DFT results

formula; space group; system; theory; remark; Griffith mode-I fracture toughness (lowest over the crack front's directions) [MPa m^0.5]; Griffith mode-I fracture toughness (highest over the crack front's directions) [MPa m^0.5]
cubic Ir; Fm-3m, cubic; cleavage fracture on (110) planes; r2SCAN; "this method missed its lab check; r2SCAN probably overstates the clean faces' magnetism; leaves out plastic flow and lattice trapping"; 1.94; 2.02